We ran r2SCAN meta-GGA on a (0001)-oriented surface of Ba-Al compound Ba₇Al₁₃ (P3̄m1, #164) (Ba-terminated, with Al beneath) and found that its work function Φ is 2.0 eV.
When a (001)-oriented surface of RbFeP₂O₇ (P2₁/c, #14) (terminated by a half layer of O, with a half layer of O and Rb beneath) is calculated with r2SCAN+U, the E − E_VBM of occupied surface states is 0.51 eV and the tensile surface stress τ averaged over in-plane directions is 1.0 N/m.
When a (011)-oriented surface of Sc-Ga compound ScGa₂ (Imma, #74) (Ga-terminated, with ScGa beneath) is calculated with r2SCAN meta-GGA, the Ga surface-atom displacement along the outward normal, referenced to the slab center is -0.21 angstrom.
When the (010) surface of VAu5 (Cmmm) (ending in 2 Au over VAu) is calculated with r2SCAN meta-GGA, the work function Φ is 4.9 eV.
We ran HSE06 hybrid DFT on a (100)-oriented surface of cadmium telluride (CdTe) (terminated by a half layer of Cd, with Te beneath, from the bulk band edges) and found that its valence band maximum below the vacuum level is 5.5 eV. As measured, CdTe (F-43m) has an ionisation energy of 5.9 eV (photoemission threshold).
We ran DD-RSH-CAM on V_{F} in CsSbF₄ (Pbam, #55) (4g (0.11, 0.72, 0)) and found that its trap level Et − Ev (+/-) is 5.47 eV and its trap depth Ec − Et (+/-) is 2.65 eV.
When the (101) surface of CuS2 (Pnnm) (ending in S over Cu) is calculated with r2SCAN meta-GGA, the γ_surf is 0.3 J/m².
We ran r2SCAN meta-GGA on a (101̄0)-oriented surface of scandium carbide (Sc₄C) (P3̄m1, #164) (terminated by 2 Sc, with C beneath) and found that its Sc surface-atom displacement along the outward normal, referenced to the slab center is -0.15 angstrom.
When Sb_{Se} in hafnium selenide (HfSe₃) (P2₁/m, #11) (Wyckoff position 2e at (0.61, 0.25, 0.83)) is calculated with HSE06 hybrid DFT, the trap level Et − Ev (0/-) is 0.73 eV and the trap depth Ec − Et (0/-) is 0.22 eV.
We ran r2SCAN meta-GGA on the (10-14) surface of YNiAl4Ge2 (R-3m) (ending in Al over Al and Ge) and found that its work function Φ is 4.1 eV.
We ran r2SCAN+rVV10 with HSE06 band edges on Baᵢ in barium platinum chloride (BaPtCl₆) (C2/c, #15) (remark: further charges may be stable) and found that its no. of unpaired e⁻ (charge +2) is 0.00 and its no. of unpaired e⁻ (charge +1) is 1.
When Mg_{Ga} in CdGa₄Sb₄Se (R3m, #160) (on the 3a site, fractional coordinates 0, 0, 0.4) is calculated with r2SCAN+rVV10 with HSE06 band edges, the trap level Et − Ev (0/-) is 0.03 eV and the trap depth Ec − Et (0/-) is 0.77 eV.
When Se_{Ga} in calcium gallium selenide (CaGa₂Se₄) (Fddd, #70) (32h site at (0.08, 0.3, 0.25)) is calculated with HSE06 hybrid DFT, the trap level Et − Ev (3+/+) is 0.34 eV, the trap depth Ec − Et (3+/+) is 2.70 eV, the trap level Et − Ev (-/3-) is 2.43 eV and the trap depth Ec − Et (-/3-) is 0.61 eV.
We ran HSE06 hybrid DFT on a vanadium dopant on a bismuth site in Bi₂Si₂O₇ (C2/m, #12) and found that its trap level Et − Ev (2+/+) is 0.15 eV, its trap depth Ec − Et (2+/+) is 3.33 eV, its trap level Et − Ev (+/0) is 1.03 eV, its trap depth Ec − Et (+/0) is 2.45 eV, its trap level Et − Ev (0/-) is 2.54 eV and its trap depth Ec − Et (0/-) is 0.94 eV.
When a (001)-oriented surface of yttrium vanadium oxide (Y₃VO₇) (C222₁, #20) (Y-terminated, with 3 O beneath, from the bulk band edges) is calculated with HSE06 hybrid DFT, the E_vac − E_CBM is 1.9 eV.
We ran r2SCAN meta-GGA on the (110) surface of CuAu3 (Pm-3m) (ending in CuAu over 2 Au) and found that its work function Φ is 4.6 eV.